Simulation summary

According to DFT (r2SCAN), Mn₈Nb₃Sc (Cm, no. 8) has a Mn–Mn nearest-neighbor distance of 2.42 Å, a first-neighbor distance r(Nb–Mn) of 2.84 Å, a Nb–Nb nearest-neighbor distance of 2.84 Å and a first-neighbor distance r(Sc–Mn) of 2.92 Å.